Calculated properties

| compound | space group | case | functional | modulus of rigidity [GPa] | elastic modulus [GPa] |
|---|---|---|---|---|---|
| FeAl4(PO4)5 | P-1 | - | r2SCAN+rVV10 | 17 | 40 |
| SrHgF4 | I41/amd | - | r2SCAN+rVV10 | 15 | 44 |
| Ba2MoReO6 | Fm-3m, cubic | - | r2SCAN+U | 80 | 207 |
| ZrZn | Pm-3m, cubic | - | r2SCAN | 53 | 138 |
| K3Au3PbPo | R3m, rhombohedral | - | r2SCAN+rVV10 | 11 | 29 |
| TiW4C5 | R-3m, rhombohedral | no spin | r2SCAN | 254 | 621 |
| wolframite-type magnesium tungstate | - | no spin | r2SCAN | 67 | 175 |
| TlCuRe2O8 | P-3m1, trigonal | - | r2SCAN+rVV10 | 10 | 28 |
| Fe2TiO5 | C2/c | - | r2SCAN | 86 | 225 |
| CaMn2B6 | Immm | - | r2SCAN | 163 | 378 |
| PrCr2Si2C | P4/mmm, tetragonal | - | PBE | 114 | 271 |
| chalcopyrite silver indium selenide | I-42d, tetragonal | - | r2SCAN+rVV10 | 12 | 34 |